Calculated properties

a-In–Ga–Zn–O with cation ratio In:Ga:Zn = 5:1:6, O atom (bonded to 2 In and 1 Zn; 3.15 Å from the defect) at interstitial H (charge -1; as a hydroxyl; nearest metals Zn at 2.4 Å, In at 2.4 Å, Zn at 2.4 Å, In at 2.5 Å and Zn at 2.9 Å) by r2SCAN (remark: not checked against measurements; a learned potential made the glass; the structure isn't a minimum in HSE06; it may ionize in a larger cell; metals trap two of the electrons, and in HSE06 such forms are almost never as stable as charge +1; without the cell's charged background, about 0.2 eV higher per unit of positive charge; with the core hole its sign may differ) → O 1s XPS binding energy shift (initial-state approximation) referenced to the mean of all O sites in the defect-free film -0.08 eV, initial-state O 1s core-level binding energy shift relative to the same atom in the defect-free structure -0.04 eV
low-density non-crystalline InGaZnO₄ (mass density 5.53 g/cm³), O atom (bonded to 2 In and 1 Ga; 3.63 Å from the defect) at interstitial H (charge +1; as a hydroxyl; nearest metals In at 2.7 Å, In at 2.8 Å, In at 3.0 Å, Ga at 3.2 Å and Ga at 3.3 Å) by r2SCAN (remark: not checked against measurements; a learned potential made the glass; includes a lasting rearrangement of the glass; without the cell's charged background, about 0.2 eV higher per unit of positive charge; with the core hole its sign may differ) → O 1s XPS binding energy shift (initial-state approximation) referenced to the mean of all O sites in the defect-free film -0.20 eV, initial-state O 1s core-level binding energy shift relative to the same atom in the defect-free structure -0.29 eV
a-In-Ga-O (cation ratio In:Ga = 1:1), O atom (bonded to 1 In and 2 Ga; 2.65 Å from the defect) at interstitial H (charge +1; as a hydroxyl; nearest metals In at 2.5 Å, Ga at 2.5 Å, Ga at 2.7 Å, Ga at 3.1 Å and Ga at 3.1 Å) by r2SCAN (remark: not checked against measurements; a learned potential made the glass; includes a lasting rearrangement of the glass; without the cell's charged background, about 0.2 eV higher per unit of positive charge; with the core hole its sign may differ) → O 1s XPS binding energy shift (initial-state approximation) referenced to the mean of all O sites in the defect-free film 0.25 eV, initial-state O 1s core-level binding energy shift relative to the same atom in the defect-free structure 0.01 eV
a-In–Ga–Zn–O with cation ratio In:Ga:Zn = 1:4:1, O atom (bonded to 1 In and 2 Ga; to 2 In and 2 Ga without the defect; 2.84 Å from the defect) at interstitial H (charge -1; as a hydroxyl; nearest metals Ga at 2.4 Å, Ga at 2.5 Å, In at 2.5 Å, Ga at 3.3 Å and Ga at 3.5 Å) by r2SCAN (remark: not checked against measurements; a learned potential made the glass; the structure isn't a minimum in HSE06; metals trap two of the electrons, and in HSE06 such forms are almost never as stable as charge +1; includes a lasting rearrangement of the glass; without the cell's charged background, about 0.2 eV higher per unit of positive charge; with the core hole its sign may differ) → O 1s XPS binding energy shift (initial-state approximation) referenced to the mean of all O sites in the defect-free film -0.10 eV, initial-state O 1s core-level binding energy shift relative to the same atom in the defect-free structure -0.40 eV
a-Ga-Zn-O (cation ratio Ga:Zn = 1:5), O atom (bonded to 1 Ga and 3 Zn; to 1 Ga and 2 Zn without the defect; 3.03 Å from the defect) at an O vacancy with one H 2.5 Å away (charge -1; as H on metal; the missing O was bonded to 1 Ga and 3 Zn; the metals nearest to the vacant site are Ga at 1.6 Å, Zn at 1.6 Å, Zn at 1.7 Å, Zn at 2.5 Å and Ga at 3.2 Å) by r2SCAN (remark: not checked against measurements; a learned potential made the glass; metals trap two of the electrons, and in HSE06 such forms are almost never as stable as charge +1; without the cell's charged background, about 0.2 eV higher per unit of positive charge; with the core hole its sign may differ) → O 1s XPS binding energy shift (initial-state approximation) referenced to the mean of all O sites in the defect-free film 0.43 eV, initial-state O 1s core-level binding energy shift relative to the same atom in the defect-free structure 0.36 eV
a-In-Zn-O (cation ratio In:Zn = 1:2), O atom (bonded to 3 In and 1 Zn; 3.19 Å from the defect) at an O vacancy holding one H (charge +1; as H on metal; the missing O was bonded to 2 In and 2 Zn; nearest metals Zn at 2.0 Å, In at 2.1 Å, Zn at 2.1 Å, In at 2.5 Å and Zn at 2.9 Å) by r2SCAN (remark: not checked against measurements; a learned potential made the glass; without the cell's charged background, about 0.2 eV higher per unit of positive charge; with the core hole its sign may differ) → O 1s XPS binding energy shift (initial-state approximation) referenced to the mean of all O sites in the defect-free film -0.45 eV, initial-state O 1s core-level binding energy shift relative to the same atom in the defect-free structure 0.09 eV
a-In–Ga–Zn–O with cation ratio In:Ga:Zn = 2:3:1, O atom (bonded to 1 In and 2 Ga; 3.83 Å from the defect) (the higher in shift of 2 such) at interstitial H (charge +1; as a hydroxyl; nearest metals Ga at 2.5 Å, In at 2.6 Å, In at 2.6 Å, In at 2.8 Å and Zn at 3.2 Å) by r2SCAN (remark: not checked against measurements; a learned potential made the glass; includes a lasting rearrangement of the glass; without the cell's charged background, about 0.2 eV higher per unit of positive charge; with the core hole its sign may differ) → O 1s XPS binding energy shift (initial-state approximation) referenced to the mean of all O sites in the defect-free film 0.70 eV, initial-state O 1s core-level binding energy shift relative to the same atom in the defect-free structure 0.20 eV
a-In-Ga-O (cation ratio In:Ga = 1:2), O atom (bonded to 3 Ga; 3.12 Å from the defect) at interstitial H (charge +1; as a hydroxyl; nearest metals Ga at 2.5 Å, Ga at 2.7 Å, Ga at 2.7 Å, In at 2.7 Å and Ga at 3.3 Å) by r2SCAN (remark: not checked against measurements; a learned potential made the glass; without the cell's charged background, about 0.2 eV higher per unit of positive charge; with the core hole its sign may differ) → O 1s XPS binding energy shift (initial-state approximation) referenced to the mean of all O sites in the defect-free film 0.52 eV, initial-state O 1s core-level binding energy shift relative to the same atom in the defect-free structure -0.07 eV
amorphous In-Ga oxide (In:Ga = 1:5), O atom (bonded to 3 Ga; to 4 Ga without the defect; 2.50 Å from the defect) at an O vacancy holding one H (charge -1; as H on metal; the missing O was bonded to 3 Ga; nearest metals Ga at 1.4 Å, Ga at 1.9 Å, Ga at 2.0 Å, Ga at 3.2 Å and Ga at 3.5 Å) by r2SCAN (remark: not checked against measurements; a learned potential made the glass; metals trap two of the electrons, and in HSE06 such forms are almost never as stable as charge +1; without the cell's charged background, about 0.2 eV higher per unit of positive charge; with the core hole its sign may differ) → O 1s XPS binding energy shift (initial-state approximation) referenced to the mean of all O sites in the defect-free film -0.17 eV, initial-state O 1s core-level binding energy shift relative to the same atom in the defect-free structure -0.24 eV
a-Ga-Zn-O (cation ratio Ga:Zn = 2:1), O atom (bonded to 3 Ga; 3.07 Å from the defect) at an O vacancy (charge +2; the missing O was bonded to 2 Ga and 1 Zn; nearest metals Zn at 2.6 Å, Zn at 3.0 Å, Ga at 3.1 Å, Ga at 3.2 Å and Ga at 3.6 Å) by r2SCAN (remark: not checked against measurements; a learned potential made the glass; without the cell's charged background, about 0.2 eV higher per unit of positive charge; with the core hole its sign may differ) → O 1s XPS binding energy shift (initial-state approximation) referenced to the mean of all O sites in the defect-free film 0.82 eV, initial-state O 1s core-level binding energy shift relative to the same atom in the defect-free structure 0.44 eV
a-In–Ga–Zn–O with cation ratio In:Ga:Zn = 1:3:6, O atom (bonded to 1 In and 2 Ga; 3.62 Å from the defect) at an O vacancy (charge +2; the missing O was bonded to 1 Ga and 3 Zn; nearest metals Zn at 2.0 Å, Zn at 2.5 Å, Zn at 2.8 Å, Zn at 2.8 Å and Ga at 3.0 Å) by r2SCAN (remark: not checked against measurements; a learned potential made the glass; includes a lasting rearrangement of the glass; without the cell's charged background, about 0.2 eV higher per unit of positive charge; with the core hole its sign may differ) → O 1s XPS binding energy shift (initial-state approximation) referenced to the mean of all O sites in the defect-free film -0.06 eV, initial-state O 1s core-level binding energy shift relative to the same atom in the defect-free structure 0.05 eV
a-Ga-Zn-O (cation ratio Ga:Zn = 1:2), O atom (bonded to 1 Ga and 2 Zn; 3.17 Å from the defect) at an O vacancy with one H 3.9 Å away (charge -1; as H on metal; the missing O was bonded to 4 Zn; the metals nearest to the vacant site are Zn at 1.6 Å, Zn at 1.8 Å, Zn at 1.9 Å, Zn at 2.1 Å and Zn at 2.9 Å) by r2SCAN (remark: not checked against measurements; a learned potential made the glass; it may ionize in a larger cell; metals trap two of the electrons, and in HSE06 such forms are almost never as stable as charge +1; without the cell's charged background, about 0.2 eV higher per unit of positive charge; with the core hole its sign may differ) → O 1s XPS binding energy shift (initial-state approximation) referenced to the mean of all O sites in the defect-free film -0.47 eV, initial-state O 1s core-level binding energy shift relative to the same atom in the defect-free structure -0.29 eV
amorphous In-Ga oxide (In:Ga = 3:1), O atom (bonded to 4 In; 3.00 Å from the defect) at an O vacancy (charge 0; the missing O was bonded to 4 In; nearest metals In at 1.7 Å, In at 2.3 Å, In at 2.6 Å, In at 2.7 Å and Ga at 2.9 Å) by r2SCAN (remark: not checked against measurements; a learned potential made the glass; it may ionize in a larger cell; with the core hole its sign may differ) → O 1s XPS binding energy shift (initial-state approximation) referenced to the mean of all O sites in the defect-free film -0.10 eV, initial-state O 1s core-level binding energy shift relative to the same atom in the defect-free structure -0.23 eV
amorphous Ga-Zn oxide (Ga:Zn = 5:1), O atom (bonded to 2 Ga and 2 Zn; 3.89 Å from the defect) at an O vacancy (charge 0; the missing O was bonded to 3 Ga; nearest metals Ga at 1.5 Å, Ga at 1.6 Å, Ga at 2.3 Å, Ga at 3.4 Å and Ga at 3.4 Å) by r2SCAN (remark: not checked against measurements; a learned potential made the glass; with the core hole its sign may differ) → O 1s XPS binding energy shift (initial-state approximation) referenced to the mean of all O sites in the defect-free film 0.67 eV, initial-state O 1s core-level binding energy shift relative to the same atom in the defect-free structure 0.32 eV
amorphous In-Ga-Zn oxide (In:Ga:Zn = 3:2:1), O atom (bonded to 3 In; 3.19 Å from the defect) at interstitial H (charge -1; as a hydroxyl; nearest metals Ga at 2.4 Å, In at 2.8 Å, Zn at 2.9 Å, Zn at 3.0 Å and Ga at 3.6 Å) by r2SCAN (remark: not checked against measurements; a learned potential made the glass; it may ionize in a larger cell; metals trap two of the electrons, and in HSE06 such forms are almost never as stable as charge +1; includes a lasting rearrangement of the glass; without the cell's charged background, about 0.2 eV higher per unit of positive charge; with the core hole its sign may differ) → O 1s XPS binding energy shift (initial-state approximation) referenced to the mean of all O sites in the defect-free film -0.75 eV, initial-state O 1s core-level binding energy shift relative to the same atom in the defect-free structure -0.03 eV
amorphous In-Ga-Zn oxide (In:Ga:Zn = 1:3:2), O atom (bonded to 1 In and 2 Zn; to 1 In, 1 Ga and 1 Zn without the defect; 2.55 Å from the defect) at an O vacancy (charge +2; the missing O was bonded to 1 In, 1 Ga and 2 Zn; nearest metals Ga at 2.0 Å, Zn at 2.1 Å, Zn at 2.5 Å, In at 2.7 Å and Ga at 3.5 Å) by r2SCAN (remark: not checked against measurements; a learned potential made the glass; includes a lasting rearrangement of the glass; without the cell's charged background, about 0.2 eV higher per unit of positive charge; with the core hole its sign may differ) → O 1s XPS binding energy shift (initial-state approximation) referenced to the mean of all O sites in the defect-free film -0.54 eV, initial-state O 1s core-level binding energy shift relative to the same atom in the defect-free structure 0.16 eV
amorphous In-Ga-Zn oxide (In:Ga:Zn = 2:1:3), O atom (neighbours Ga at 1.90 Å (which has 4 O), Zn at 2.00 Å (4 O), Zn at 2.08 Å (4 O), In at 2.45 Å (6 O), Zn at 2.50 Å (5 O)), defect-free, quenched sample 4 by r2SCAN (remark: not checked against measurements; a learned potential made the glass) → O 1s XPS binding energy shift (initial-state approximation) referenced to the mean of all O sites in the defect-free film 0.41 eV
non-crystalline In₂O₃, O atom (bonded to 4 In; 3.61 Å from the defect) at an O vacancy (charge +2; the missing O was bonded to 4 In; nearest metals In at 2.3 Å, In at 2.5 Å, In at 2.5 Å, In at 2.7 Å and In at 3.7 Å) by r2SCAN (remark: not checked against measurements; a learned potential made the glass; without the cell's charged background, about 0.2 eV higher per unit of positive charge; with the core hole its sign may differ) → O 1s XPS binding energy shift (initial-state approximation) referenced to the mean of all O sites in the defect-free film 0.04 eV, initial-state O 1s core-level binding energy shift relative to the same atom in the defect-free structure -0.02 eV
amorphous In-Ga-Zn oxide (In:Ga:Zn = 1:2:1), O atom (bonded to 3 Ga; 3.70 Å from the defect) at an O vacancy (charge 0; the missing O was bonded to 1 In, 1 Ga and 1 Zn; nearest metals Ga at 1.6 Å, Zn at 1.8 Å, In at 2.5 Å, Zn at 3.2 Å and Ga at 3.3 Å) by r2SCAN (remark: not checked against measurements; a learned potential made the glass; with the core hole its sign may differ) → O 1s XPS binding energy shift (initial-state approximation) referenced to the mean of all O sites in the defect-free film 0.41 eV, initial-state O 1s core-level binding energy shift relative to the same atom in the defect-free structure -0.02 eV
a-In–Ga–Zn–O with cation ratio In:Ga:Zn = 1:1:2, O atom (bonded to 2 In, 1 Ga and 1 Zn; to 1 In, 1 Ga and 1 Zn without the defect; 2.88 Å from the defect) at an O vacancy (charge 0; the missing O was bonded to 1 In, 1 Ga and 2 Zn; nearest metals Ga at 1.6 Å, In at 1.6 Å, Zn at 2.7 Å, Zn at 2.9 Å and Ga at 3.1 Å) by r2SCAN (remark: not checked against measurements; a learned potential made the glass; with the core hole its sign may differ) → O 1s XPS binding energy shift (initial-state approximation) referenced to the mean of all O sites in the defect-free film -0.15 eV, initial-state O 1s core-level binding energy shift relative to the same atom in the defect-free structure -0.05 eV
non-crystalline Ga₂O₃, O atom (bonded to 3 Ga; 2.85 Å from the defect) at an O vacancy (charge +2; the missing O was bonded to 3 Ga; nearest metals Ga at 2.0 Å, Ga at 2.2 Å, Ga at 2.6 Å, Ga at 3.1 Å and Ga at 3.4 Å) by r2SCAN (remark: not checked against measurements; a learned potential made the glass; without the cell's charged background, about 0.2 eV higher per unit of positive charge; with the core hole its sign may differ) → O 1s XPS binding energy shift (initial-state approximation) referenced to the mean of all O sites in the defect-free film 0.55 eV, initial-state O 1s core-level binding energy shift relative to the same atom in the defect-free structure 0.19 eV
a-In–Ga–Zn–O with cation ratio In:Ga:Zn = 2:1:2, O atom (bonded to 1 In and 2 Zn; 2.69 Å from the defect) at interstitial H (charge -1; as H on metal; nearest metals In at 1.8 Å, In at 2.0 Å, Zn at 2.4 Å, Zn at 2.7 Å and In at 3.2 Å) by r2SCAN (remark: not checked against measurements; a learned potential made the glass; usually not the lowest form at this charge; without the cell's charged background, about 0.2 eV higher per unit of positive charge; with the core hole its sign may differ) → O 1s XPS binding energy shift (initial-state approximation) referenced to the mean of all O sites in the defect-free film -0.79 eV, initial-state O 1s core-level binding energy shift relative to the same atom in the defect-free structure -0.01 eV
a-In–Ga–Zn–O with cation ratio In:Ga:Zn = 3:1:2, O atom (bonded to 2 In and 2 Zn; 3.29 Å from the defect) at an O vacancy (charge 0; the missing O was bonded to 3 In and 1 Ga; nearest metals In at 1.9 Å, In at 2.1 Å, In at 2.3 Å, Ga at 2.9 Å and Zn at 3.3 Å) by r2SCAN (remark: not checked against measurements; a learned potential made the glass; with the core hole its sign may differ) → O 1s XPS binding energy shift (initial-state approximation) referenced to the mean of all O sites in the defect-free film -0.08 eV, initial-state O 1s core-level binding energy shift relative to the same atom in the defect-free structure -0.03 eV
a-In-Ga-O (cation ratio In:Ga = 2:1), O atom (bonded to 4 In; 3.71 Å from the defect) at an O vacancy holding one H (charge +1; as H on metal; the missing O was bonded to 2 In and 1 Ga; nearest metals Ga at 1.9 Å, In at 2.1 Å, In at 2.2 Å, In at 3.4 Å and In at 3.6 Å) by r2SCAN (remark: not checked against measurements; a learned potential made the glass; without the cell's charged background, about 0.2 eV higher per unit of positive charge; with the core hole its sign may differ) → O 1s XPS binding energy shift (initial-state approximation) referenced to the mean of all O sites in the defect-free film 0.02 eV, initial-state O 1s core-level binding energy shift relative to the same atom in the defect-free structure 0.00 eV
a-In-Zn-O (cation ratio In:Zn = 2:1), O atom (bonded to 3 In; 2.51 Å from the defect) at an O vacancy (charge +2; the missing O was bonded to 3 In and 1 Zn; nearest metals Zn at 2.0 Å, In at 2.4 Å, In at 2.5 Å, In at 2.6 Å and In at 3.3 Å) by r2SCAN (remark: not checked against measurements; a learned potential made the glass; without the cell's charged background, about 0.2 eV higher per unit of positive charge; with the core hole its sign may differ) → O 1s XPS binding energy shift (initial-state approximation) referenced to the mean of all O sites in the defect-free film 0.13 eV, initial-state O 1s core-level binding energy shift relative to the same atom in the defect-free structure 0.56 eV
a-In–Ga–Zn–O with cation ratio In:Ga:Zn = 3:1:1, O atom (bonded to 2 In, 1 Ga and 1 Zn; 3.96 Å from the defect) at an O vacancy (charge 0; the missing O was bonded to 1 In and 2 Ga; nearest metals In at 1.5 Å, Ga at 1.6 Å, Ga at 2.4 Å, Zn at 2.7 Å and In at 3.4 Å) by r2SCAN (remark: not checked against measurements; a learned potential made the glass; with the core hole its sign may differ) → O 1s XPS binding energy shift (initial-state approximation) referenced to the mean of all O sites in the defect-free film 0.56 eV, initial-state O 1s core-level binding energy shift relative to the same atom in the defect-free structure -0.26 eV
a-In-Zn-O (cation ratio In:Zn = 1:1), O atom (bonded to 4 In; 3.55 Å from the defect) at an O vacancy (charge 0; the missing O was bonded to 2 In and 2 Zn; nearest metals In at 1.7 Å, In at 2.0 Å, Zn at 2.1 Å, Zn at 2.5 Å and In at 3.6 Å) by r2SCAN (remark: not checked against measurements; a learned potential made the glass; with the core hole its sign may differ) → O 1s XPS binding energy shift (initial-state approximation) referenced to the mean of all O sites in the defect-free film 0.12 eV, initial-state O 1s core-level binding energy shift relative to the same atom in the defect-free structure -0.39 eV
a-In–Ga–Zn–O with cation ratio In:Ga:Zn = 5:1:3, O atom (bonded to 4 In; 3.28 Å from the defect) at interstitial H (charge +1; as a hydroxyl; nearest metals Ga at 2.5 Å, In at 2.6 Å, In at 2.6 Å, In at 2.9 Å and In at 3.1 Å) by r2SCAN (remark: not checked against measurements; a learned potential made the glass; without the cell's charged background, about 0.2 eV higher per unit of positive charge; with the core hole its sign may differ) → O 1s XPS binding energy shift (initial-state approximation) referenced to the mean of all O sites in the defect-free film 0.47 eV, initial-state O 1s core-level binding energy shift relative to the same atom in the defect-free structure 0.16 eV
amorphous In-Ga-Zn oxide (In:Ga:Zn = 1:1:4), O atom (bonded to 1 In and 2 Zn; 3.32 Å from the defect) at an O vacancy holding one H (charge -1; as H on metal; the missing O was bonded to 1 In and 2 Zn; nearest metals Zn at 1.6 Å, Zn at 1.8 Å, In at 1.8 Å, In at 2.8 Å and Zn at 2.8 Å) by r2SCAN (remark: not checked against measurements; a learned potential made the glass; metals trap two of the electrons, and in HSE06 such forms are almost never as stable as charge +1; without the cell's charged background, about 0.2 eV higher per unit of positive charge; with the core hole its sign may differ) → O 1s XPS binding energy shift (initial-state approximation) referenced to the mean of all O sites in the defect-free film -0.34 eV, initial-state O 1s core-level binding energy shift relative to the same atom in the defect-free structure -0.09 eV
amorphous Ga-Zn oxide (Ga:Zn = 1:1), O atom (bonded to 2 Ga and 1 Zn; 3.35 Å from the defect) at interstitial H (charge +1; as a hydroxyl; nearest metals Ga at 2.4 Å, Zn at 2.5 Å, Ga at 2.6 Å, Zn at 3.1 Å and Zn at 3.1 Å) by r2SCAN (remark: not checked against measurements; a learned potential made the glass; includes a lasting rearrangement of the glass; without the cell's charged background, about 0.2 eV higher per unit of positive charge; with the core hole its sign may differ) → O 1s XPS binding energy shift (initial-state approximation) referenced to the mean of all O sites in the defect-free film 0.16 eV, initial-state O 1s core-level binding energy shift relative to the same atom in the defect-free structure -0.01 eV
a-In-Zn-O (cation ratio In:Zn = 1:5), O atom (bonded to 4 Zn; 3.13 Å from the defect) at an O vacancy (charge 0; the missing O was bonded to 1 In and 3 Zn; nearest metals Zn at 1.3 Å, Zn at 1.5 Å, Zn at 2.1 Å, In at 2.6 Å and In at 3.4 Å) by r2SCAN (remark: not checked against measurements; a learned potential made the glass; includes a lasting rearrangement of the glass; with the core hole its sign may differ) → O 1s XPS binding energy shift (initial-state approximation) referenced to the mean of all O sites in the defect-free film 0.21 eV, initial-state O 1s core-level binding energy shift relative to the same atom in the defect-free structure 0.18 eV
a-In–Ga–Zn–O with cation ratio In:Ga:Zn = 4:2:3, O atom (bonded to 3 In; to 3 In and 1 Zn without the defect; 2.91 Å from the defect) at interstitial H (charge -1; as a hydroxyl; nearest metals Zn at 2.4 Å, In at 2.7 Å, In at 2.8 Å, In at 2.8 Å and Ga at 3.4 Å) by r2SCAN (remark: not checked against measurements; a learned potential made the glass; it may ionize in a larger cell; metals trap two of the electrons, and in HSE06 such forms are almost never as stable as charge +1; includes a lasting rearrangement of the glass; without the cell's charged background, about 0.2 eV higher per unit of positive charge; with the core hole its sign may differ) → O 1s XPS binding energy shift (initial-state approximation) referenced to the mean of all O sites in the defect-free film -0.11 eV, initial-state O 1s core-level binding energy shift relative to the same atom in the defect-free structure -0.44 eV